MgCdZnO3 (space group P3m1), -0.5% biaxial strain in the (0001) plane | DFT-PBEsol | minimum optical phonon frequency ω_min at the Γ point (imaginary modes negative) 30.48 cm^-1
Bi2SSeTe, 2D form, +0.75% biaxial strain in its plane | DFT (r2SCAN) | minimum optical phonon frequency ω_min at the Γ point (imaginary modes negative) 39.37 cm^-1